Computed values

## diamond cubic Si (Fd-3m), W on Si's site, neutral, 2 unpaired electrons, 1e20 defects/cm³
r2SCAN + T-matrix and Boltzmann transport results
remark: this method missed its lab check; leaves out scattering by the defect's spin or reorientation
lattice thermal conductivity reduction at 300 K: 67 %
additional thermal resistivity at 300 K: 12 m K/kW

## 3C-SiC (F-43m), Ag on Si's site, neutral, 3 unpaired electrons, 1e20 defects/cm³
HSE06 (partly with r2SCAN force constants) + T-matrix and Boltzmann transport results
remark: the same calculation in r2SCAN missed its lab check; leaves out scattering by the defect's spin or reorientation; may not be converged in the phonon mesh; from a small supercell, whose images affect the defect strongly
lattice thermal conductivity reduction at 300 K: 62 %
additional thermal resistivity at 300 K: 3.0 m K/kW

## cubic diamond (carbon), substitutional Cu dopant (Cu$_\text{C}$), neutral defect with 3 unpaired electrons, concentration 1 × 10²⁰ cm⁻³
r2SCAN + T-matrix and Boltzmann transport results
remark: this method missed its lab check; leaves out scattering by the defect's spin or reorientation
lattice thermal conductivity reduction at 300 K: 75 %
additional thermal resistivity at 300 K: 1.3 m K/kW